First-principles data

amorphous InGaZnO4 with an O vacancy, N = 168 atoms, sample 7 | r2SCAN (remark: a learned potential made the glass; not checked against measurements; corrected for the glass's own relaxation) | long-range migration barrier from the deepest site (charge +2): 1.35 eV